DFT results

Calculations on In substituting for Si in SiBiSe3 (R-3) (1 in 6) with MACE-MPA-0+D3(BJ) (machine-learned potential) yield a ΔE_sub of 0.77 eV.

Calculations on Co substituting for Fe in Sc2Fe3Ir (R-3m) (1 in 12) with PBEsol yield a ΔE_sub of -0.09 eV.

With vdW-DF2, we obtain for the point defect Au_Zn (site 1 of 4) in monoclinic Zn4Cd2S3Se3 (Pm) (substituted fraction x = 1/8) (remark: doubtful: it includes the strain energy of another functional's geometry) a ΔE_sub of 2.36 eV.

Calculations on Y substituting for Sc (5-fold site) in Sc2Zn2O5 (R3m) (1 in 8) with r²SCAN yield a ΔE_sub of 1.22 eV.

With r2SCAN+D3(BJ)-ATM, we obtain for the point defect Te_Se (5-fold site) in orthorhombic CuLuSrSe3 (Cmcm) (substituted fraction x = 1/18) a ΔE_sub of 0.90 eV.

Calculations on the point defect Ge_Ga in tetragonal GaAuNi2 (P4/mmm) (substituted fraction x = 1/8) with PBEsol yield a ΔE_sub of 0.34 eV.

With PBEsol, we obtain for Sn substituting for Ta in TaZnAl2 (P4/mmm) (1 in 8) a ΔE_sub of 2.05 eV.

Calculations on the point defect Lu_Ir in rutile-type IrO2 (substituted fraction x = 1/8) with HSE06 yield a ΔE_sub of -5.52 eV.